First-principles data

With HSE06 on r2SCAN geometries, we obtain for an O atom (neighbours Ga at 1.84 Å (which has 4 O), Zn at 1.91 Å (4 O), Zn at 1.97 Å (5 O), In at 2.63 Å (4 O); H at 2.05 Å; 2.05 Å from the defect) at an O vacancy holding one H (charge -1; as H on metal; the missing O was bonded to 1 In, 2 Ga and 1 Zn; nearest metals Zn at 1.6 Å, In at 2.0 Å, Ga at 2.3 Å, In at 3.2 Å and Ga at 3.4 Å) in low-density amorphous InGaZnO4 (5.24 g/cm³) (remark: such values missed their lab check; a learned potential made the glass; it may ionize in a larger cell; metals trap two of the electrons, and in HSE06 such forms are almost never as stable as charge +1; the sign means little, as η is near 1) an electric quadrupole coupling constant C_Q of the O-17 nucleus of 3.12 MHz and a η (EFG) of 0.86.